{"formula": "ordered In0.25Al0.75P", "sg": "P-43m", "case": "Pt_i center, alloy with an ordered atomic arrangement", "xc": "HSE06", "remark": "a lower state may be missing; this method missed its lab check", "lowest stable charge [e]": 0.00}
{"formula": "rhombohedral MoS2", "case": "Pd_Mo center", "xc": "HSE06", "remark": "a charge may not be stable; a lower state may be missing", "lowest stable charge [e]": -2}